DFT results

At the r²SCAN level, an added fluorine atom in amorphous Ta75Si25 (single structural model, most stable position, neighboring tantalum atoms at 2.06, 2.18, 2.21 and 2.25 Å, no zero-point correction) (remark: not checked against measurements; a most stable site has a host atom moved to another place, and a lower one may have been missed; a learned potential made the glass) shows an energy of solution per solute atom at the most favorable site with respect to gas-phase F2 of -2.76 eV.

At the rev-vdW-DF2 level, the reaction chd* → cyclo[CH2CHCHCHCHCH]* + H* on Ru(0001) precovered with 1.9 chd per nm² (1.59 nm² cell, chd: 1,3-cyclohexadiene) (remark: this method missed its lab check on clean surfaces' barriers; any barrier to entering the layer is left out) shows an ETS − E(gas-phase reactant) of -1.91 eV.

According to r²SCAN, oxygen vacancy near the HfSiO4/Si(001) interface (interface 1: HfSiO4 on upper Si(001) face, distance into amorphous HfSiO4: 0.8 Å, nearest neighbors of site: 2 Si) (remark: one site in one model; one charge is only metastable; a nearby site is lower; a lower state of another sort isn't counted; a lower structure may be missing; the same calculation in HSE06 missed its lab check) has a (+2/+1) charge transition level above the Si VBM of -0.25 eV and a (+2/0) charge transition level above the Si VBM of -0.58 eV.

According to HSE06 on r²SCAN geometries, an O atom (neighbours Ga at 1.86 Å (which has 3 O), In at 2.06 Å (5 O), In at 2.11 Å (5 O); 2.39 Å from the defect) at an O vacancy (charge 0; the missing O was bonded to 2 In and 1 Ga; nearest metals Ga at 1.6 Å, In at 1.9 Å, In at 2.6 Å, Ga at 3.1 Å and In at 3.6 Å) in non-crystalline In-Ga oxide of metal composition In:Ga = 2:1 (remark: such values missed their lab check; a learned potential made the glass) has a ¹⁷O quadrupolar coupling constant C_Q of 6.54 MHz and a η (EFG) of 0.44.